Computed values

Calculations on SbSiTe₃ [R-3, no. 148] with r2SCAN + SOC (remark: The undoped crystal's own electrons and holes change the coefficient by 10 μV/K or more up to 10¹⁸ per cm³ at 600 K and up to 10¹⁹ at 900 K, and the second set's often at heavier doping and lower temperature too. Those values hang on the gap, and on giving electrons and holes the same relaxation time. r2SCAN usually makes a gap too narrow. HSE06 gives these bands a gap of 0.66 eV) yield an intrinsic Saa(300 K) of -696 uV/K, an intrinsic Saa(600 K) of -304 uV/K, an intrinsic Saa(900 K) of -146 uV/K, a Seebeck tensor component Scc at 300 K without doping of 382 uV/K, a Seebeck tensor component Scc at 600 K without doping of 300 uV/K and a Seebeck tensor component Scc at 900 K without doping of 202 uV/K.

With r2SCAN, we obtain for SrAgAs [P6₃/mmc, no. 194] (at 300 K) a frequency at which the normalised accumulated lattice thermal conductivity for 100 nm crystallites reaches 50% of 58 1/cm and a frequency at which the normalised accumulated lattice thermal conductivity for 100 nm crystallites reaches 90% of 105 1/cm.